{"formula": "Cu24Ta8OSe31", "sg": "No. 160", "xc": "r²SCANh", "ΔEf [eV per atom]": -0.7}
{"formula": "Li2HfMoO6", "sg": "Pc", "xc": "DFT-r2SCAN", "ΔEf [eV per atom]": -2.7}
{"formula": "Zr5Co2", "sg": "No. 15", "xc": "DFT-r2SCAN", "ΔEf [eV per atom]": -0.1}
{"formula": "HfSe", "sg": "No. 187", "xc": "r²SCAN+rVV10", "ΔEf [eV per atom]": -1.4}
{"formula": "Sr2(O2)F2", "sg": "No. 12", "xc": "DFT-r2SCAN", "ΔEf [eV per atom]": -3.2}
{"formula": "Rb16Hg7CrF32", "sg": "No. 123", "xc": "r²SCAN0", "ΔEf [eV per atom]": -2.5}
{"formula": "MgTiN2", "sg": "No. 166", "xc": "DFT-PBEsol", "ΔEf [eV per atom]": -1.5}
{"formula": "Ti2SnN", "sg": "P63/mmc", "xc": "DFT-r2SCAN", "ΔEf [eV per atom]": -1.2}
{"formula": "AuSiP", "sg": "R3m", "xc": "r²SCAN+rVV10", "ΔEf [eV per atom]": -0.2}
{"formula": "GeF3", "sg": "Fm-3m", "xc": "DFT-r2SCAN", "ΔEf [eV per atom]": -2.4}
{"formula": "Gd15LuCu16O48", "sg": "No. 146", "xc": "DFT-HSE06", "ΔEf [eV per atom]": -1.9}
{"formula": "ordered InSb0.5As0.5", "sg": "No. 115", "xc": "DFT-r2SCAN", "ΔEf [eV per atom]": -0.3}
{"formula": "Rb2AgHg2Cl8", "sg": "No. 12", "xc": "r²SCAN+rVV10", "ΔEf [eV per atom]": -1.3}
{"formula": "Ca7Cu16SnS16", "sg": "No. 164", "xc": "r²SCANh", "ΔEf [eV per atom]": -1.0}
{"formula": "Ba16Zr7RuO32", "sg": "No. 123", "xc": "r²SCAN0", "ΔEf [eV per atom]": -3.3}
{"formula": "Cu2HgO4", "sg": "No. 88", "xc": "r²SCAN+U", "ΔEf [eV per atom]": -0.5}
{"formula": "MAX-phase V2GaN", "xc": "DFT-PBEsol", "ΔEf [eV per atom]": -0.9}
{"formula": "Ba24YSc23O60", "sg": "No. 6", "xc": "DFT-r2SCAN", "ΔEf [eV per atom]": -3.4}
{"formula": "LiHgAsO4", "sg": "No. 62", "xc": "optB86b-vdW", "ΔEf [eV per atom]": -1.3}
{"formula": "orthorhombic lanthanum titanium trioxide", "xc": "r²SCAN+U", "ΔEf [eV per atom]": -3.6}
{"formula": "AsSe2", "sg": "No. 5", "xc": "r²SCAN+rVV10", "ΔEf [eV per atom]": -0.1}
{"formula": "Ba7SrZn16O24", "sg": "No. 69", "xc": "r²SCANh", "ΔEf [eV per atom]": -2.1}
{"formula": "Sr3Ga2O6", "sg": "No. 161", "xc": "r²SCAN+U", "ΔEf [eV per atom]": -2.7}
{"formula": "LiSr2O2Cl", "sg": "R-3m", "xc": "DFT-r2SCAN", "ΔEf [eV per atom]": -2.6}